Calculated properties

At the DFT (PBE) level, IrGa2 (P4/mmm, #123) (on the lattice of Ga2Cu) shows a N(E) within ~0.2 eV of E_F of 0.471 states/eV per atom and a Fermi-surface average of v_F of 6.757 10⁵ m/s.
According to SCAN, MoW2Zr (P2/m, #10) (+3% shear strain between [001] and [010]) has a N(E) within ~0.2 eV of E_F of 0.775 states/eV per atom and a Fermi-surface average of v_F of 4.920 10⁵ m/s.